DFT results

monoclinic LiPr2(CN2)2F3 [C2/c] was studied in r2SCAN, where its modulus of rigidity equals 42 GPa and its Young's modulus E equals 111 GPa. Within RPBE, orthorhombic Pt5Al3 [Pbam] (remark: −1.44 eV on another face) is found to have an adsorption energy of CO calculated with the RPBE functional of -1.21 eV. monoclinic Pr4C2Br5 [C2/m] was studied in r²SCAN+rVV10 (remark: 4f moments left out), where its magnetic moment per atom equals 0.00 μB/atom. MgGaH5 [Pnma] was studied in G₀W₀@r²SCAN, where its calculated G0W0 band gap equals 6.49 eV. Within r²SCAN+U, a neutral Vac_{Ni} center in kagome-staircase nickel orthovanadate is found to have a change in total cell magnetization due to one vacancy of -4 Bohr magnetons. The (010) face of monoclinic AgZnInTe3 [Cm] was studied in HSE06, as a correction to r²SCAN+rVV10, where its ionization energy of the lowest-energy surface (HSE06) equals 5.16 eV and its EA (HSE06) equals 4.02 eV. tetragonal NdCo4Sn6 [I-42m] was studied in r²SCAN+rVV10, where its density equals 8.75 g/cm3, its energy above the convex hull of competing phases equals 36 meV per atom and its density of states at the Fermi energy equals 0.43 per eV per atom. Within r2SCAN, orthorhombic Y2Ru2Si [Immm] is found to have an enthalpy of formation of -0.60 eV atom⁻¹.